Compound	Symmetry	System	Theory	Remark	Result
NaRhS$_{2}$	R-3m	$\mathrm{H_{i}}$	r2SCAN, against HSE06's band edges	-	donor ionization energy 0.66 eV; acceptor CTL w.r.t. VBM 1.58 eV; energy separation between the deepest defect level and the nearest band edge 0.66 eV
hexagonal diamond Si	P6$_{3}$/mmc	$\mathrm{H_{i}}$	r2SCAN, against HSE06's band edges	-	donor ionization energy 0.48 eV; energy separation between the deepest defect level and the nearest band edge 0.48 eV; acceptor CTL w.r.t. VBM 0.49 eV; defect formation energy of interstitial hydrogen in the +1 charge state for E$_{F}$ at the top of the valence band 1.78 eV
K$_{3}$Na$_{2}$Ag$_{3}$Sn$_{4}$O$_{12}$	C2/m	$\mathrm{Pd_{Ag}}$	r2SCAN, against HSE06's band edges	-	donor ionization energy 1.84 eV; acceptor CTL w.r.t. VBM 2.07 eV; energy separation between the deepest defect level and the nearest band edge 0.66 eV; defect-related photoluminescence (PL) peak energy 1.52 eV; classical capture barrier 1.82 eV
Li$_{2}$HgAl$_{2}$S$_{5}$	C222$_{1}$	$\mathrm{P_{S}}$	r2SCAN, against HSE06's band edges	-	donor ionization energy 1.62 eV; acceptor CTL w.r.t. VBM 1.91 eV; energy separation between the deepest defect level and the nearest band edge 1.62 eV; acceptor-related photoluminescence band maximum ħω_max 1.36 eV; classical capture barrier 0.84 eV
RuPSe	P21/c	interstitial H	r2SCAN, against HSE06's band edges	-	donor ionization energy 0.39 eV; acceptor CTL w.r.t. VBM 1.64 eV; energy separation between the deepest defect level and the nearest band edge 0.39 eV; defect formation energy of interstitial hydrogen in the +1 charge state for E$_{F}$ at the top of the valence band 0.61 eV
Be$_{2}$GeSiN$_{4}$	Pc	$\mathrm{B_{Si}}$	r2SCAN, against HSE06's band edges	-	donor ionization energy 5.06 eV; B acceptor level above the valence band maximum 1.01 eV; energy separation between the deepest defect level and the nearest band edge 1.01 eV
Sr3O2(SO4)	Cmc21	interstitial H	r2SCAN, against HSE06's band edges	-	donor ionization energy 1.35 eV; acceptor CTL w.r.t. VBM 2.61 eV; energy separation between the deepest defect level and the nearest band edge 1.35 eV; ΔE$_{form}$(H_i, q = +1, E$_{F}$ = E$_{VBM}$) for a H$_{2}$ gas reservoir -1.59 eV
MgC$_{2}$O$_{4}$	P2$_{1}$/c	$\mathrm{N_{O}}$	r2SCAN, against HSE06's band edges	-	donor ionization energy 2.65 eV; acceptor CTL w.r.t. VBM 2.65 eV; energy depth of the deepest N-related level 2.65 eV
delta-SrSiO$_{3}$	-	$\mathrm{N_{O}}$	r2SCAN, against HSE06's band edges	-	donor ionization energy 5.09 eV; energy depth of the deepest N-related level 2.49 eV; acceptor CTL w.r.t. VBM 2.49 eV
LiGa$_{2}$ZrTa$_{3}$O$_{13}$	P2$_{1}$	$\mathrm{H_{i}}$	r2SCAN, against HSE06's band edges	-	donor ionization energy 0.69 eV; acceptor CTL w.r.t. VBM 4.43 eV; energy separation between the deepest defect level and the nearest band edge 0.69 eV; ΔE$_{form}$(H_i, q = +1, E$_{F}$ = E$_{VBM}$) for a H$_{2}$ gas reservoir -2.91 eV
Nd$_{3}$MgAlS$_{7}$	P6$_{3}$	$\mathrm{P_{S}}$	r2SCAN, against HSE06's band edges	4f levels left out	donor ionization energy 2.28 eV; dopant acceptor ionisation energy from the valence-band edge 1.18 eV; energy separation between the deepest defect level and the nearest band edge 1.18 eV
MgAl$_{2}$O$_{4}$ spinel	-	$\mathrm{Ag_{i}}$	r2SCAN, against HSE06's band edges	-	donor ionization energy 0.76 eV; acceptor CTL w.r.t. VBM 6.42 eV; energy separation between the deepest defect level and the nearest band edge 1.71 eV
columbite CaNb$_{2}$O$_{6}$	-	$\mathrm{H_{i}}$	r2SCAN, against HSE06's band edges	-	donor ionization energy 1.12 eV; acceptor CTL w.r.t. VBM 4.57 eV; energy separation between the deepest defect level and the nearest band edge 1.12 eV; ΔE$_{form}$(H_i, q = +1, E$_{F}$ = E$_{VBM}$) for a H$_{2}$ gas reservoir -2.45 eV
cinnabar-type HgSe	P3121	interstitial H	r2SCAN+rVV10, against HSE06's band edges	-	donor ionization energy 0.09 eV; acceptor CTL w.r.t. VBM 1.33 eV; energy separation between the deepest defect level and the nearest band edge 0.09 eV
Sc$_{3}$AlO$_{6}$	R-3	$\mathrm{Ru_{i}}$	r2SCAN, against HSE06's band edges	-	donor ionization energy 1.88 eV; acceptor CTL w.r.t. VBM 5.00 eV; energy separation between the deepest defect level and the nearest band edge 1.99 eV
YCu$_{2}$ScTe$_{2}$Se$_{2}$	R3m	$\mathrm{H_{i}}$	r2SCAN, against HSE06's band edges	-	donor ionization energy 1.11 eV; energy separation between the deepest defect level and the nearest band edge 0.07 eV; acceptor CTL w.r.t. VBM 0.07 eV; defect formation energy of interstitial hydrogen in the +1 charge state for E$_{F}$ at the top of the valence band 1.79 eV
NaCuZnSiS$_{4}$	I-4	$\mathrm{Ni_{Cu}}$	r2SCAN, against HSE06's band edges	-	donor ionization energy 2.37 eV; acceptor CTL w.r.t. VBM 2.61 eV; energy separation between the deepest defect level and the nearest band edge 0.88 eV; acceptor-related photoluminescence band maximum ħω_max 2.07 eV; classical capture barrier 3.61 eV
CuZnBeAlTe$_{4}$	I-4	$\mathrm{H_{i}}$	r2SCAN, against HSE06's band edges	-	donor ionization energy 1.86 eV; acceptor CTL w.r.t. VBM 0.74 eV; energy separation between the deepest defect level and the nearest band edge 0.74 eV; defect formation energy of interstitial hydrogen in the +1 charge state for E$_{F}$ at the top of the valence band 1.26 eV
InP	P4$_{2}$/mnm	$\mathrm{H_{i}}$	r2SCAN+rVV10, against HSE06's band edges	-	donor ionization energy 0.40 eV; acceptor CTL w.r.t. VBM 1.15 eV; energy separation between the deepest defect level and the nearest band edge 0.40 eV; defect formation energy of interstitial hydrogen in the +1 charge state for E$_{F}$ at the top of the valence band 0.69 eV
BiCuOTe	P4/nmm	$\mathrm{H_{i}}$	a hydrogen-like model (on r2SCAN's band mass)	a hydrogen-like estimate	donor ionization energy 0.00 eV; energy separation between the deepest defect level and the nearest band edge 0.00 eV
ScSCl	Pmmn	$\mathrm{Zn_{Sc}}$	r2SCAN+rVV10, against HSE06's band edges	-	donor ionization energy 2.37 eV; acceptor CTL w.r.t. VBM 0.70 eV; energy separation between the deepest defect level and the nearest band edge 0.70 eV
MgHgTe$_{2}$	I-42d	$\mathrm{H_{i}}$	r2SCAN+rVV10, against HSE06's band edges	-	donor ionization energy 0.53 eV; acceptor CTL w.r.t. VBM 1.10 eV; energy separation between the deepest defect level and the nearest band edge 0.53 eV; defect formation energy of interstitial hydrogen in the +1 charge state for E$_{F}$ at the top of the valence band 0.83 eV
Ba$_{2}$MgH$_{2}$Se$_{2}$	I4/mmm	$\mathrm{K_{Ba}}$	r2SCAN, against HSE06's band edges	-	donor ionization energy 1.64 eV; acceptor CTL w.r.t. VBM 1.46 eV; energy separation between the deepest defect level and the nearest band edge 1.46 eV
Ca$_{2}$SnSe$_{3}$	C2/c	$\mathrm{H_{i}}$	r2SCAN, against HSE06's band edges	-	donor ionization energy 1.35 eV; acceptor CTL w.r.t. VBM 0.71 eV; energy separation between the deepest defect level and the nearest band edge 0.71 eV; defect formation energy of interstitial hydrogen in the +1 charge state for E$_{F}$ at the top of the valence band 1.28 eV
chalcopyrite CuGaTe$_{2}$	-	$\mathrm{H_{i}}$	r2SCAN, against HSE06's band edges	-	donor ionization energy 0.75 eV; acceptor CTL w.r.t. VBM 0.57 eV; energy separation between the deepest defect level and the nearest band edge 0.57 eV; defect formation energy of interstitial hydrogen in the +1 charge state for E$_{F}$ at the top of the valence band 1.53 eV
Li$_{2}$Ca$_{2}$MgSn$_{2}$Te$_{6}$	R3m	$\mathrm{H_{i}}$	r2SCAN, against HSE06's band edges	-	donor ionization energy 0.85 eV; energy separation between the deepest defect level and the nearest band edge 0.41 eV; acceptor CTL w.r.t. VBM 0.41 eV; defect formation energy of interstitial hydrogen in the +1 charge state for E$_{F}$ at the top of the valence band 1.27 eV
In2AlAs3	Cmc21	interstitial H	r2SCAN+rVV10, against HSE06's band edges	-	donor ionization energy 0.52 eV; acceptor CTL w.r.t. VBM 0.59 eV; energy separation between the deepest defect level and the nearest band edge 0.52 eV; defect formation energy of interstitial hydrogen in the +1 charge state for E$_{F}$ at the top of the valence band 1.31 eV
Ac$_{2}$GaAlO$_{6}$	Fm-3m	vanadium-for-Ga substitution	r2SCAN, against HSE06's band edges	-	donor ionization energy 2.56 eV; acceptor CTL w.r.t. VBM 4.24 eV; energy separation between the deepest defect level and the nearest band edge 2.56 eV
LiZn$_{8}$Be$_{6}$AlS$_{16}$	P1	$\mathrm{P_{S}}$	r2SCAN+rVV10, against HSE06's band edges	-	donor ionization energy 3.51 eV; acceptor CTL w.r.t. VBM 1.66 eV; energy separation between the deepest defect level and the nearest band edge 1.66 eV; acceptor-related photoluminescence band maximum ħω_max 2.32 eV; classical capture barrier 2.79 eV
HgBe$_{4}$Te$_{5}$	I-4	$\mathrm{H_{i}}$	r2SCAN+rVV10, against HSE06's band edges	-	donor ionization energy 1.65 eV; acceptor CTL w.r.t. VBM 0.90 eV; energy separation between the deepest defect level and the nearest band edge 0.90 eV; defect formation energy of interstitial hydrogen in the +1 charge state for E$_{F}$ at the top of the valence band 1.26 eV
LiTaS$_{2}$	R3m	$\mathrm{H_{i}}$	r2SCAN, against HSE06's band edges	-	donor ionization energy 0.10 eV; acceptor CTL w.r.t. VBM 1.10 eV; energy separation between the deepest defect level and the nearest band edge 0.10 eV; defect formation energy of interstitial hydrogen in the +1 charge state for E$_{F}$ at the top of the valence band 1.04 eV
Bi4Ti3O12	Pc	interstitial F	r2SCAN, against HSE06's band edges	-	donor ionization energy 2.58 eV; energy separation between the deepest defect level and the nearest band edge 1.25 eV; acceptor CTL w.r.t. VBM 1.25 eV